Calculated properties

crystal & symmetry & case & theory & result \\
\hline
H$_4$K$_2$Pt & P4$_2$/mnm & (100) slab, 8.3-Å-thick slab & TM & theoretical smallest direct gap 2.921 eV \\
RuV$_5$W$_4$ & P4/mmm & (101) slab, 8.9-Å-thick slab & GGA-PBEsol & theoretical band gap 0.0 eV \\
KP$_2$Rh$_2$ & I4/mmm & - & PBEsol+DMFT & largest lasting moment of a d shell in the paramagnet 0.041 μB; largest instantaneous moment of a d shell 1.216 μB; mass enhancement of the quasiparticles 1.053 \\
beta-As$_2$Co$_2$O$_7$ & - & (110) slab, 14.9-Å-thick slab & HLE16 & work function 8.0 eV \\
Ga$_3$InIr$_4$La$_2$ & P$\bar{4}$m2 & Ru$_{Ir}$ (site 1 of 3), doped with 25% ruthenium & r²SCAN & lattice constant a 4.387 Å; lattice constant c 10.25 Å; mean distance from the doped site to its 4 nearest neighbours 2.492 Å; change in volume per atom 0.376 % \\
BaAg2SnS3Se & P1 & - & r²SCAN & theoretical band gap 0.8 eV \\
Cd$_3$SeTe$_4$Zn$_2$ & Imm2 & (010) slab, 4.4-Å-thick slab & HSE & surface energy 0.2 J/m2 \\
HfN$_6$Y$_5$ & C2/m & V$_{Y}$ (q = 0) (site 2 of 3), 36-site supercell, all Δμ = 0 relative to the elemental phases & r²SCAN & formation energy 4.8 eV \\
CHfNNb & P3m1 & (11$\bar{2}$0) slab, 7.8-Å-thick slab & DFT-LDA & theoretical band gap 0.0 eV \\
rhombohedral Y2Fe17 & R-3m & neutral Y vacancy, 38-atom cell & N12 & density of states within about 0.4 eV of the Fermi level 1.182 states/eV per atom; spin polarisation near the Fermi level -27.45 %; net spin moment of the cell 79.79 μB; largest spin moment on one atom 2.675 μB \\
LaGa3 & P63/mmc & - & GGA-PBEsol & density of states within about 0.4 eV of the Fermi level 0.319 states/eV per atom \\
Br$_6$KNa$_2$Sc & R3 & Zr$_{Sc}$, 1/4 substitution & HISS & theoretical widest gap near the Fermi level 2.994 eV; theoretical gap between filled and empty levels 2.431 eV; net spin moment of the cell 1 μB; largest spin moment on one atom 0.727 μB \\